MgV₃O₇ (Pnma, no. 62)
functional: a search for hops corrected in HSE06 (with a learned potential, which alone relaxed some or all structures)
copper interstitial migration energy along the most favorable pathway (HSE06): 0.304 eV

CaSnO3 (R-3), ion: Cu, by: interstitial, directions: 1
functional: a search for hops corrected in HSE06 (with a learned potential, which alone relaxed some or all structures)
copper interstitial migration energy along the most favorable pathway (HSE06): 1.811 eV